Calculated properties

Q: What does GGA-PBEsol give for a (100) film of Au3SbBi2 (about 14 Å thick ({11-20} on the underlying hexagonal axes))?
A: The work function Φ is 4.25 eV.

Task: estimate the HSE result for the (110) surface of FeCoNi4 [Pmm2] (6.0 Å film).
Answer: work function Φ 4.41 eV

Q: What does HSE give for a (100)-oriented In2Nb5 surface [C2/m, monoclinic] (film 14.9 angstroms in thickness)?
A: The work function Φ is 3.68 eV.

Task: estimate the HSE result for a (110)-oriented Al4CuNi5 surface [P4/mmm, tetragonal] (film 8.1 angstroms in thickness).
Answer: work function Φ 4.78 eV

Q: What does r²SCAN give for a (001)-oriented film of AuLa (approx. thickness 9 Å, Cu instead of the outermost Au)?
A: The work function Φ is 2.61 eV.

Experimentally, GaSb (F-43m) has a work function of 4 eV (single crystal, (100) face, p-type).
Task: estimate the HSEsol result for the (100) surface plane of GaSb (gallium(III) antimonide) [I-4m2, tetragonal] (film 5.5 angstroms in thickness) (remark: doubtful).
Answer: work function Φ 4.58 eV

Q: What does r²SCAN give for a (100)-oriented InNi3 surface [I4/mmm, tetragonal] (film 5.7 angstroms in thickness)?
A: The work function Φ is 4.64 eV.

Task: estimate the GGA-PBEsol result for a (101) film of LaPd4In2 (about 9 Å thick (on the ordered crystal's own axes), with Cd for the outermost In).
Answer: work function Φ 4.47 eV

Q: What does LDA give for a (010)-oriented Al3CoCuRh surface [Amm2, orthorhombic] (film 8.3 angstroms in thickness)?
A: The work function Φ is 4.79 eV.

Q: What does r²SCAN give for the (10-10) surface of Pt3Cu2 [P-3m1] (7.0 Å film)?
A: The work function Φ is 5.09 eV.

Q: What does HSE give for a (100)-oriented CoMn3 surface [I4/mmm, tetragonal] (film 3.5 angstroms in thickness)?
A: The work function Φ is 3.69 eV.

Q: What does WC give for the (11-20) surface of Ag3Cu4 [R-3m] (6.8 Å film) (remark: doubtful: the k-mesh, or the interpolation on it, may be too coarse)?
A: The work function Φ is 4.23 eV.